3C-SiC (space group F-43m), B on C's site next to P on Si's site, in its lowest form at each charge / HSE06 (remark: not checked against measurements) / relaxation volume (charge +1, Fermi level at the valence band top): 2.2 Å³ / relaxation volume (charge +1, Fermi level at the conduction band bottom): 1.8 Å³ / slope of the formation energy with tensile biaxial strain in the (001) plane (charge +1, Fermi level at the valence band top, minimum over orientations): -65 meV/% / slope of the formation energy with tensile biaxial strain in the (001) plane (charge +1, Fermi level at the valence band top, maximum over orientations): 4 meV/% / slope of the formation energy with tensile strain under uniaxial stress along [110] (charge +1, Fermi level at the valence band top, minimum over orientations): -41 meV/% / slope of the formation energy with tensile strain under uniaxial stress along [110] (charge +1, Fermi level at the valence band top, maximum over orientations): 46 meV/%
rhodium aluminide (space group Pm-3m), C trapped at a vacancy of Rh, C next to 4 Al and 1 Rh / r2SCAN (remark: rough, from a coarse k-mesh) / relaxation volume: 0.9 Å³
platinum silicide (space group Pnma), platinum-on-silicon antisite defect (Pt_Si) / PBEsol (remark: the crystal distorts easily, so it may depend on the cell) / relaxation volume (192-site supercell): 1.5 Å³ / distance from the defect atom to the nearest Si atom: 2.46 Å / displacement of the Pt defect atom from the center of its site: 0.12 Å / Bader charge of the Pt defect atom: -0.62 e
wurtzite ZnO (space group P63mc), N on O's site next to N on O's site, in its lowest form at each charge / r2SCAN (remark: not checked against measurements) / relaxation volume (charge -1, Fermi level at the valence band top): -0.1 Å³ / relaxation volume (charge -1, Fermi level at the conduction band bottom): -1.8 Å³ / slope of the formation energy with tensile biaxial strain in the (001) plane (charge -1, Fermi level at the valence band top): -10 meV/% / slope of the formation energy with tensile strain under uniaxial stress along [100] (charge -1, Fermi level at the valence band top, minimum over orientations): -9 meV/% / slope of the formation energy with tensile strain under uniaxial stress along [100] (charge -1, Fermi level at the valence band top, maximum over orientations): 1 meV/%
alpha-aluminum oxide, palladium-on-aluminum substitution (Pd_Al), in its lowest form at each charge / HSE06 (remark: not checked against measurements) / relaxation volume (charge -1, Fermi level at the valence band top): 10.7 Å³ / relaxation volume (charge -1, Fermi level at the conduction band bottom): 2.5 Å³
rhodium metal (space group Fm-3m), interstitial argon diffusion, at the highest saddle for diffusion in three dimensions, Ar next to 7 Rh / r2SCAN (remark: rough, from a coarse k-mesh) / relaxation volume: 27.2 Å³
C (space group Fd-3m), As on C's site next to N on C's site, in its lowest form at each charge / HSE06 / relaxation volume (charge 0): 12.2 Å³ / slope of the formation energy with tensile biaxial strain in the (001) plane (charge 0, minimum over orientations): -775 meV/% / slope of the formation energy with tensile biaxial strain in the (001) plane (charge 0, maximum over orientations): -340 meV/% / slope of the formation energy with tensile strain under uniaxial stress along [110] (charge 0, minimum over orientations): -505 meV/% / slope of the formation energy with tensile strain under uniaxial stress along [110] (charge 0, maximum over orientations): -85 meV/%
CuAl intermetallic (space group C2/m), silicon-on-copper substitution (Si_Cu), the 4i Cu site whose nearest neighbor is Al at 2.38 Å, cell with β = 125° / r2SCAN / relaxation volume (240-site supercell): 4.1 Å³ / distance from the defect atom to the nearest Cu atom: 2.42 Å / displacement of the Si defect atom from the center of its site: 0.06 Å / Bader charge of the Si defect atom: -1.81 e
cubic zinc sulphide, oxygen interstitial defect (O_i), in the lowest form on its migration path / HSE06 (remark: not checked against measurements) / relaxation volume (charge -2, Fermi level at the valence band top): 12.0 Å³ / relaxation volume (charge -2, Fermi level at the conduction band bottom): -8.3 Å³
monoclinic hafnia, cobalt interstitial defect (Co_i), in the lowest form on its migration path / HSE06 (remark: a rival form or path lies close; not checked against measurements) / relaxation volume (charge 0): 5.8 Å³
C54 titanium disilicide (space group Fddd), nitrogen interstitial defect (N_i), in the lowest form on its migration path / r2SCAN (remark: a rival form or path lies close; not checked against measurements) / relaxation volume: 8.5 Å³
HfSiO4 (space group I41/amd), Sn on Hf's site, in its lowest form at each charge / HSE06 (remark: not checked against measurements) / relaxation volume (charge 0): -1.4 Å³ / slope of the formation energy with tensile biaxial strain in the (001) plane (charge 0): 57 meV/% / slope of the formation energy with tensile strain under uniaxial stress along [100] (charge 0): 27 meV/%
beta-Si3N4 (space group P63/m), C on N's site next to a vacancy of N, in its lowest form at each charge / DD-r²SCAN (remark: not checked against measurements) / relaxation volume (charge -1, Fermi level at the valence band top): 0.9 Å³ / relaxation volume (charge -1, Fermi level at the conduction band bottom): -1.4 Å³
CsCl-type ruthenium aluminide, magnesium-on-ruthenium substitution (Mg_Ru) / r2SCAN (remark: not checked against measurements) / relaxation volume: 5.8 Å³ / slope of the formation energy with tensile biaxial strain in the (001) plane: -86 meV/% / slope of the formation energy with tensile strain under uniaxial stress along [100]: -30 meV/%
quartz (silica) (space group P3221), defect pair of a fluorine-on-oxygen substitution and an arsenic-on-silicon substitution (F_O–As_Si), in its lowest form at each charge / r2SCAN (remark: not checked against measurements) / relaxation volume (charge -2, Fermi level at the valence band top): 10.6 Å³ / relaxation volume (charge -2, Fermi level at the conduction band bottom): -19.2 Å³ / slope of the formation energy with tensile biaxial strain in the (001) plane (charge -2, Fermi level at the valence band top): -80 meV/% / slope of the formation energy with tensile strain under uniaxial stress along [100] (charge -2, Fermi level at the valence band top, minimum over orientations): -62 meV/% / slope of the formation energy with tensile strain under uniaxial stress along [100] (charge -2, Fermi level at the valence band top, maximum over orientations): 5 meV/%
Os2Al3 intermetallic (space group I4/mmm), off-center N on Al's site, the 4e Al site / r2SCAN (remark: another form has nearly the same energy) / relaxation volume (245-site supercell): -2.2 Å³ / distance from the defect atom to the nearest Al atom: 1.95 Å / displacement of the N defect atom from the center of its site: 1.11 Å / Bader charge of the N defect atom: -1.40 e
alpha-calcium fluoride, hydrogen interstitial defect (H_i), in its lowest form at each charge / HSE06 (remark: not checked against measurements) / relaxation volume (charge -1, Fermi level at the valence band top): 8.6 Å³ / relaxation volume (charge -1, Fermi level at the conduction band bottom): -3.6 Å³ / slope of the formation energy with tensile biaxial strain in the (001) plane (charge -1, Fermi level at the valence band top): -66 meV/% / slope of the formation energy with tensile strain under uniaxial stress along [110] (charge -1, Fermi level at the valence band top): -17 meV/%
YSi (space group Cmcm), Si vacancy / r2SCAN (remark: it's magnetic in only some functionals) / relaxation volume (192-site supercell): 0.1 Å³ / distance from the vacant site to the nearest Si atom: 2.51 Å
Pd2Si (space group P-62m), Si on Pd's site, the 3f Pd site / r2SCAN (remark: the crystal distorts easily, so it may depend on the cell; may depend on the cell's size) / relaxation volume (180-site supercell): 4.3 Å³ / distance from the defect atom to the nearest Pd atom: 2.54 Å / displacement of the Si defect atom from the center of its site: 0.12 Å / Bader charge of the Si defect atom: 0.53 e
zinc-blende gallium phosphide, defect pair of a hydrogen interstitial defect and a nitrogen-on-phosphorus substitution (H_i–N_P), in its lowest form at each charge / HSE06 (remark: not checked against measurements) / relaxation volume (charge 0): -6.6 Å³ / slope of the formation energy with tensile biaxial strain in the (001) plane (charge 0): 41 meV/% / slope of the formation energy with tensile strain under uniaxial stress along [110] (charge 0, minimum over orientations): -29 meV/% / slope of the formation energy with tensile strain under uniaxial stress along [110] (charge 0, maximum over orientations): 69 meV/%
cubic indium(III) oxide, defect pair of an oxygen interstitial and an oxygen interstitial (O_i–O_i), in its lowest form at each charge / DD-r²SCAN (remark: not checked against measurements) / relaxation volume (charge 0): 15.8 Å³ / slope of the formation energy with tensile biaxial strain in the (001) plane (charge 0, minimum over orientations): -200 meV/% / slope of the formation energy with tensile biaxial strain in the (001) plane (charge 0, maximum over orientations): -165 meV/% / slope of the formation energy with tensile strain under uniaxial stress along [110] (charge 0, minimum over orientations): -122 meV/% / slope of the formation energy with tensile strain under uniaxial stress along [110] (charge 0, maximum over orientations): -15 meV/%
w-aluminum nitride, defect pair of a hydrogen interstitial defect and a vacancy on the nitrogen sublattice (H_i–V_N), in its lowest form at each charge / HSE06 (remark: not checked against measurements) / relaxation volume (charge -2, Fermi level at the valence band top): 4.5 Å³ / relaxation volume (charge -2, Fermi level at the conduction band bottom): -9.5 Å³ / slope of the formation energy with tensile biaxial strain in the (001) plane (charge -2, Fermi level at the valence band top): -181 meV/% / slope of the formation energy with tensile strain under uniaxial stress along [100] (charge -2, Fermi level at the valence band top, minimum over orientations): -73 meV/% / slope of the formation energy with tensile strain under uniaxial stress along [100] (charge -2, Fermi level at the valence band top, maximum over orientations): -53 meV/%
diamond cubic Si (space group Fd-3m), Cl on Si's site, in its lowest form at each charge / DD-r²SCAN (remark: the spin is unsure) / relaxation volume (charge +1, Fermi level at the valence band top): 11.0 Å³ / relaxation volume (charge +1, Fermi level at the conduction band bottom): 8.2 Å³ / slope of the formation energy with tensile biaxial strain in the (001) plane (charge +1, Fermi level at the valence band top, minimum over orientations): -114 meV/% / slope of the formation energy with tensile biaxial strain in the (001) plane (charge +1, Fermi level at the valence band top, maximum over orientations): -29 meV/% / slope of the formation energy with tensile strain under uniaxial stress along [110] (charge +1, Fermi level at the valence band top, minimum over orientations): -53 meV/% / slope of the formation energy with tensile strain under uniaxial stress along [110] (charge +1, Fermi level at the valence band top, maximum over orientations): 12 meV/%
IGZO (space group P2/m), defect pair of a vacancy on the gallium sublattice and a silicon-on-gallium substitution (V_Ga–Si_Ga), with its cations ordered, in its lowest form at each charge / r2SCAN (remark: not checked against measurements) / relaxation volume (charge -2, Fermi level at the valence band top): -0.2 Å³ / relaxation volume (charge -2, Fermi level at the conduction band bottom): -6.5 Å³ / slope of the formation energy with tensile biaxial strain in the (001) plane (charge -2, Fermi level at the valence band top): -105 meV/% / slope of the formation energy with tensile strain under uniaxial stress along [100] (charge -2, Fermi level at the valence band top): 16 meV/%
diamond-cubic germanium (space group Fd-3m), phosphorus interstitial defect (P_i), in the lowest form on its migration path / PBEsol (remark: a rival form or path lies close; the same calculation in r2SCAN missed its lab check) / relaxation volume (charge +1, Fermi level at the valence band top): 24.7 Å³ / relaxation volume (charge +1, Fermi level at the conduction band bottom): 31.8 Å³
rock-salt magnesium oxide, technetium-on-magnesium substitution (Tc_Mg), in its lowest form at each charge / HSE06 (remark: not checked against measurements) / relaxation volume (charge 0): 2.8 Å³
orthorhombic nickel monosilicide (space group Pnma), tungsten-on-nickel substitution (W_Ni) / PBEsol (remark: not checked against measurements) / relaxation volume: 9.3 Å³ / slope of the formation energy with tensile biaxial strain in the (001) plane: -66 meV/% / slope of the formation energy with tensile strain under uniaxial stress along [100]: -71 meV/%
rhombohedral perovskite LAO, nitrogen-on-oxygen substitution (N_O), in its lowest form at each charge / r2SCAN (remark: rough, as the host's stress is far from linear; not checked against measurements) / relaxation volume (charge -1, Fermi level at the valence band top): 2.9 Å³ / relaxation volume (charge -1, Fermi level at the conduction band bottom): 3.8 Å³ / slope of the formation energy with tensile biaxial strain in the (001) plane (charge -1, Fermi level at the valence band top): -47 meV/% / slope of the formation energy with tensile strain under uniaxial stress along [100] (charge -1, Fermi level at the valence band top, minimum over orientations): -26 meV/% / slope of the formation energy with tensile strain under uniaxial stress along [100] (charge -1, Fermi level at the valence band top, maximum over orientations): 21 meV/%
hcp ruthenium, substitutional tantalum impurity (Ta_Ru) / RPBE (remark: the same calculation in PBEsol missed its lab check) / relaxation volume: 4.3 Å³ / slope of the formation energy with tensile biaxial strain in the (001) plane: -95 meV/% / slope of the formation energy with tensile strain under uniaxial stress along [100]: -36 meV/%
hexagonal gallium nitride, defect pair of a hydrogen interstitial defect and a magnesium-on-gallium substitution (H_i–Mg_Ga), in its lowest form at each charge / DD-r²SCAN (remark: not checked against measurements) / relaxation volume (charge 0): 5.7 Å³ / slope of the formation energy with tensile biaxial strain in the (001) plane (charge 0): -106 meV/% / slope of the formation energy with tensile strain under uniaxial stress along [100] (charge 0, minimum over orientations): -65 meV/% / slope of the formation energy with tensile strain under uniaxial stress along [100] (charge 0, maximum over orientations): -21 meV/%
wurtzite beryllium oxide (space group P63mc), defect pair of a hydrogen interstitial defect and a vacancy on the oxygen sublattice (H_i–V_O), in its lowest form at each charge / HSE06 (remark: not checked against measurements) / relaxation volume (charge -1, Fermi level at the valence band top): 3.5 Å³ / relaxation volume (charge -1, Fermi level at the conduction band bottom): -4.5 Å³ / slope of the formation energy with tensile biaxial strain in the (001) plane (charge -1, Fermi level at the valence band top): -115 meV/% / slope of the formation energy with tensile strain under uniaxial stress along [100] (charge -1, Fermi level at the valence band top, minimum over orientations): -62 meV/% / slope of the formation energy with tensile strain under uniaxial stress along [100] (charge -1, Fermi level at the valence band top, maximum over orientations): -34 meV/%
ordered Hf0.5Zr0.5O2 (space group Pc), magnesium-on-hafnium substitution (Mg_Hf), an ordered alloy, in its lowest form at each charge / r2SCAN (remark: not checked against measurements) / relaxation volume (charge -1, Fermi level at the valence band top): 1.1 Å³ / relaxation volume (charge -1, Fermi level at the conduction band bottom): -1.0 Å³